Simulation summary

Crystal & Space group & Case & Theory & Remark & ΔE_sub [eV] \\
\hline
tetragonal GaKF₄ & I-4m2 & indium replacing gallium, 1/5 substitution & r2SCAN+D3(BJ) & doubtful: it includes the strain energy of another functional's geometry & 0.88 \\